Calculated properties

compound & case & functional & remark & result \\
\hline
regular Al–Sn bond near the a-Al$_2$O$_3$/SnO(001) interface & 0.7 Å into the SnO from interface 1, total charge 0, reaction: Al-Sn + NH3 → Al-NH2 + H-Sn & r2SCAN+rVV10 & one path at one site in one model; may include a change elsewhere in the stack; only H's modes are counted; not checked against measurements & zero-point energy contribution to the forward reaction barrier for hydrogen (¹H) -0.185 eV; ΔZPE of the forward barrier for D -0.131 eV; zero-point energy correction to the reverse barrier for hydrogen -0.051 eV; ΔZPE‡_rev (D) -0.036 eV; zero-point energy correction to the reaction energy, with hydrogen -0.134 eV; ΔE$_{ZPE}$ (reaction, D) -0.095 eV \\
C dangling bond (backed by three C) near the SiO$_2$/diamond(111) interface & 0.7 Å into the diamond from interface 1, total charge +1, reaction: C-H + H on an anion → bare C + H2 & r2SCAN & one path at one site in one model; only H's modes are counted; not checked against measurements & zero-point energy contribution to the forward reaction barrier for hydrogen (¹H) -0.221 eV; ΔZPE of the forward barrier for D -0.157 eV; zero-point energy correction to the reverse barrier for hydrogen 0.016 eV; ΔZPE‡_rev (D) 0.011 eV; zero-point energy correction to the reaction energy, with hydrogen -0.237 eV; ΔE$_{ZPE}$ (reaction, D) -0.167 eV \\
reaction Ru(Me-amd)2(CO)2* → Ru(CH3NC(CH3)NCH2)(Me-amd)(CO)2* + H* on Ru(0001) precovered with 5.0 O per nm² & 1.59 nm² cell, Me-amd: N,N'-dimethylacetamidinate & rev-vdW-DF2 & - & ZPE difference between transition state and initial state -0.12 eV \\
an N dangling bond (backed by two Si and one Ga) near the interface of Si3N4 on the polar faces of Al0.25Ga0.75N & 1.1 Å into the amorphous Si3N4 from interface 1, the metal face, (0001), of Al0.25Ga0.75N against Si3N4, total charge +1, reaction: N-H + H on an anion → bare N + H2 & r2SCAN & one path at one site in one model; the H2 is bound to the site; more than one step, with one saddle converged; only H's modes are counted, with one too many at the saddle; not checked against measurements & zero-point energy contribution to the forward reaction barrier for hydrogen (¹H) -0.186 eV; ΔZPE of the forward barrier for D -0.131 eV; zero-point energy correction to the reverse barrier for hydrogen -0.021 eV; ΔZPE‡_rev (D) -0.015 eV; zero-point energy correction to the reaction energy, with hydrogen -0.165 eV; ΔE$_{ZPE}$ (reaction, D) -0.117 eV \\
O vacancy near the o-HfO$_2$(100)/a-Al$_2$O$_3$ interface & 0.7 Å into the amorphous Al2O3 from interface 1, total charge 0, reaction: the O vacancy + H2 → 2 H on its cations & r2SCAN & one path at one site in one model; may include a change elsewhere in the stack; only H's modes are counted, with one too many at the saddle; not checked against measurements & zero-point energy contribution to the forward reaction barrier for hydrogen (¹H) -0.050 eV; ΔZPE of the forward barrier for D -0.035 eV; zero-point energy correction to the reverse barrier for hydrogen -0.062 eV; ΔZPE‡_rev (D) -0.044 eV; zero-point energy correction to the reaction energy, with hydrogen 0.012 eV; ΔE$_{ZPE}$ (reaction, D) 0.008 eV \\
dangling bond on a germanium atom with two Ge and one O nearest neighbors, in the vicinity of the Al$_2$O$_3$/Ge(001) interface & 0.3 Å into the Ge from interface 2, the lower (001) face of Ge against Al2O3, total charge 0, reaction: Ge-H → bare Ge + H on a nearby anion & r2SCAN & one path at one site in one model; the products have a lower arrangement; only H's modes are counted; not checked against measurements & zero-point energy contribution to the forward reaction barrier for hydrogen (¹H) -0.074 eV; ΔZPE of the forward barrier for D -0.052 eV; zero-point energy correction to the reverse barrier for hydrogen -0.142 eV; ΔZPE‡_rev (D) -0.100 eV; zero-point energy correction to the reaction energy, with hydrogen 0.068 eV; ΔE$_{ZPE}$ (reaction, D) 0.048 eV \\
In-centred dangling bond with As₂O₂ back-bonding near the In-terminated InAs(001)/Al$_2$O$_3$ interface & 1.0 Å into the InAs from interface 1, the upper cation-terminated (001) face of InAs against Al2O3, total charge 0, reaction: In• + H2O → In-OH + H & r2SCAN & one path at one site in one model; the released atom ends up bonded, not free; more than one step, with one saddle converged; only H's modes are counted; not checked against measurements & zero-point energy contribution to the forward reaction barrier for hydrogen (¹H) -0.263 eV; ΔZPE of the forward barrier for D -0.186 eV; zero-point energy correction to the reverse barrier for hydrogen -0.040 eV; ΔZPE‡_rev (D) -0.028 eV; zero-point energy correction to the reaction energy, with hydrogen -0.222 eV; ΔE$_{ZPE}$ (reaction, D) -0.157 eV \\
Si$_2$H$_6$_ad + I_ad → SiH$_3$SiH$_2$_ad + HI_ad on HfSi(210) (Si-terminated, b < c < a) & - & rev-vdW-DF2 & the barrier may be too low, as DFT didn't follow the whole path; the barrier may be far too high, as the path may not begin at the reactant's lowest pose & ZPE difference between transition state and initial state -0.12 eV \\
threefold-coordinated Si atom with one dangling bond and three Si neighbours, near the interface between HfSiO$_4$ and Si(001) & 0.5 Å into the Si from interface 2, the lower (001) face of Si against HfSiO4, total charge 0, reaction: Si• + H2O → Si-OH + H & r2SCAN & one path at one site in one model; the released atom ends up bonded, not free; an end point may not be fully relaxed; more than one step, with one saddle converged; the path dips below its start; the path dips below its end; only H's modes are counted; not checked against measurements & zero-point energy contribution to the forward reaction barrier for hydrogen (¹H) -0.266 eV; ΔZPE of the forward barrier for D -0.188 eV; zero-point energy correction to the reverse barrier for hydrogen -0.147 eV; ΔZPE‡_rev (D) -0.104 eV; zero-point energy correction to the reaction energy, with hydrogen -0.119 eV; ΔE$_{ZPE}$ (reaction, D) -0.084 eV \\
unsaturated Ga bond with As_2O back-bonds near the interface of Al$_2$O$_3$ on cation-terminated In$_{0.5}$Ga$_{0.5}$As(001) & 0.5 Å into the In0.5Ga0.5As from interface 1, the upper cation-terminated (001) face of In0.5Ga0.5As against Al2O3, total charge 0, reaction: Ga-H → H in one of that atom's back bonds & r2SCAN & one path at one site in one model; the bonds that change differ from those named; only H's modes are counted, with one too many at the saddle; not checked against measurements & zero-point energy contribution to the forward reaction barrier for hydrogen (¹H) -0.060 eV; ΔZPE of the forward barrier for D -0.043 eV; zero-point energy correction to the reverse barrier for hydrogen -0.044 eV; ΔZPE‡_rev (D) -0.031 eV; zero-point energy correction to the reaction energy, with hydrogen -0.016 eV; ΔE$_{ZPE}$ (reaction, D) -0.011 eV \\
an O dangling bond (backed by two Al) near the interface of amorphous Al2O3 on monolayer MoS2 & 1.6 Å into the amorphous Al2O3 from interface 1, total charge 0, reaction: O-H + H′2 → O-H′ + HH′ & r2SCAN+rVV10 & one path at one site in one model; an end point may not be fully relaxed; more than one step, with one saddle converged; the path dips below its start; only H's modes are counted; not checked against measurements & zero-point energy contribution to the forward reaction barrier for hydrogen (¹H) -0.128 eV; ΔZPE of the forward barrier for D -0.090 eV; zero-point energy correction to the reverse barrier for hydrogen -0.129 eV; ΔZPE‡_rev (D) -0.091 eV; zero-point energy correction to the reaction energy, with hydrogen 0.001 eV; ΔE$_{ZPE}$ (reaction, D) 0.001 eV \\
SiO$_2$ on Si$_{0.75}$Ge$_{0.25}$(001) with the in-plane lattice parameter of the Si$_{0.75}$Ge$_{0.25}$ fixed to that of Si & Si dangling bond (backed by two Si and one Ge, a model of the Pb1 centre) near the interface, 1.0 Å into the Si0.75Ge0.25 from interface 1, total charge 0, reaction: Si-H + NH3 → Si-NH2 + H2 & r2SCAN & one path at one site in one model; the bonds that change differ from those named; an end point may not be fully relaxed; only H's modes are counted, with one too many at the saddle; not checked against measurements & zero-point energy contribution to the forward reaction barrier for hydrogen (¹H) -0.035 eV; ΔZPE of the forward barrier for D -0.025 eV; zero-point energy correction to the reverse barrier for hydrogen 0.128 eV; ΔZPE‡_rev (D) 0.090 eV; zero-point energy correction to the reaction energy, with hydrogen -0.163 eV; ΔE$_{ZPE}$ (reaction, D) -0.115 eV \\
dangling bond on a silicon atom with two Si and one O nearest neighbors, in the vicinity of the Al$_2$O$_3$/Si(001) interface & 0.6 Å into the Si from interface 2, the lower (001) face of Si against Al2O3, total charge 0, reaction: Si-H → H in one of that atom's back bonds & r2SCAN & one path at one site in one model; only H's modes are counted, with one too many at the saddle; the same calculation in HSE06 missed its lab check & zero-point energy contribution to the forward reaction barrier for hydrogen (¹H) -0.042 eV; ΔZPE of the forward barrier for D -0.030 eV; zero-point energy correction to the reverse barrier for hydrogen -0.012 eV; ΔZPE‡_rev (D) -0.009 eV; zero-point energy correction to the reaction energy, with hydrogen -0.030 eV; ΔE$_{ZPE}$ (reaction, D) -0.021 eV \\
dangling bond on a Ge atom back-bonded to two Ge and one Si, near the interface between SiO$_2$ and unstrained Si$_{0.25}$Ge$_{0.75}$(001) & 0.5 Å into the Si0.25Ge0.75 from interface 2, total charge 0, reaction: Ge-H + HF → Ge-F + H2 & r2SCAN & one path at one site in one model; the products have a lower arrangement; only H's modes are counted; not checked against measurements & zero-point energy contribution to the forward reaction barrier for hydrogen (¹H) -0.126 eV; ΔZPE of the forward barrier for D -0.089 eV; zero-point energy correction to the reverse barrier for hydrogen -0.050 eV; ΔZPE‡_rev (D) -0.035 eV; zero-point energy correction to the reaction energy, with hydrogen -0.076 eV; ΔE$_{ZPE}$ (reaction, D) -0.054 eV \\